First-principles data

compound  space group  case  theory  remark  d_min(B–N) at the defect [Å]  total spin magnetic moment [μ_B]
wurtzite GaN  P63mc, hexagonal  B-on-Ga substitution paired with a Ca-on-Ga substitution (B(Ga)–Ca(Ga)), defect charge -1, Cs point symmetry  r2SCAN  the structure may be metastable in r2SCAN  1.456  0